First-principles data

substitutional chlorine impurity (Cl_O) in an amorphous oxide of Ga and Zn in the atomic ratio 1:1, at an O site originally bonded to Ga at 1.83 Å, Ga at 1.88 Å, Zn at 1.99 Å by r²SCAN (remark: a learned potential made the glass; not checked against measurements; one site in one model; includes a lasting rearrangement of the glass) → Fermi level, counted upwards from the conduction band minimum, at which the ion takes two electrons and parts into a neutral O vacancy and a distant ion (charge +1) 0.68 eV
Cl on O's site in amorphous In-Ga oxide (In:Ga = 1:2), at an O site originally bonded to Ga at 1.84 Å, Ga at 1.88 Å, In at 2.17 Å by HISS (remark: a learned potential made the glass; not checked against measurements; one site in one model; may include the glass's own relaxation) → Fermi level, counted upwards from the conduction band minimum, at which the ion takes two electrons and parts into a neutral O vacancy and a distant ion (charge +1) 0.41 eV
Cl_O in a-Ga2O3, at an O site originally bonded to Ga at 1.81 Å, Ga at 1.87 Å, Ga at 1.92 Å by r²SCAN (remark: a learned potential made the glass; not checked against measurements; one site in one model) → Fermi level, counted upwards from the conduction band minimum, at which the ion takes two electrons and parts into a neutral O vacancy and a distant ion (charge +1) -0.52 eV
fluorine substituting for oxygen in amorphous indium gallium zinc oxide (In:Ga:Zn = 1:4:1), at an O site originally bonded to Ga at 1.81 Å, Ga at 1.87 Å, Zn at 1.94 Å by HSE06 (remark: a learned potential made the glass; not checked against measurements; one site in one model) → Fermi level, counted upwards from the conduction band minimum, at which the ion takes two electrons and parts into a neutral O vacancy and a distant ion (charge +1) 0.25 eV
substitutional chlorine impurity (Cl_O) in an amorphous oxide of In and Ga in the atomic ratio 1:1, at an O site originally bonded to Ga at 1.84 Å, Ga at 1.84 Å, In at 2.18 Å by HSE06 (remark: a learned potential made the glass; not checked against measurements; one site in one model) → Fermi level, counted upwards from the conduction band minimum, at which the ion takes two electrons and parts into a neutral O vacancy and a distant ion (charge +1) 0.85 eV
Cl on O's site in amorphous In-Zn oxide (In:Zn = 1:3), at an O site originally bonded to Zn at 1.95 Å, Zn at 1.98 Å, Zn at 2.01 Å, In at 2.22 Å by HSE06 (relaxed in HSE06) (remark: a learned potential made the glass; not checked against measurements; one site in one model) → Fermi level, counted upwards from the conduction band minimum, at which the ion takes two electrons and parts into a neutral O vacancy and a distant ion (charge +1) 0.97 eV
chlorine substituting for oxygen in amorphous indium gallium zinc oxide (In:Ga:Zn = 1:1:4), mean over sites by r²SCAN (remark: a learned potential made the glass; not checked against measurements; the sites that gave a value needn't be typical) → Fermi level, counted upwards from the conduction band minimum, at which the ion takes two electrons and parts into a neutral O vacancy and a distant ion (charge +1) 0.49 eV
substitutional chlorine impurity (Cl_O) in an amorphous oxide of Ga and Zn in the atomic ratio 1:5, at an O site originally bonded to Ga at 1.82 Å, Zn at 1.94 Å, Zn at 2.07 Å, Zn at 2.11 Å by DD-PBE0 (remark: a learned potential made the glass; not checked against measurements; one site in one model) → Fermi level, counted upwards from the conduction band minimum, at which the ion takes two electrons and parts into a neutral O vacancy and a distant ion (charge +1) -0.74 eV